DFT results

Formula & Space group & Theory & Specific surface energy [J/m²] \\
\hline
(10-13) Lu5Zr2TiN8 surface & P-3m1, #164 & DFT (r2SCAN) & 1.73 \\
(110) beryllium telluride surface & F-43m, #216 & r²SCAN+rVV10 & 0.59 \\